Task: estimate the r²SCAN result for a Mn substitutional on Fe in FeIr7 (I4/mmm, No. 139) (1 out of 4) (remark: doubtful: it includes the strain energy of another functional's geometry).
Answer: substitution energy -0.68 eV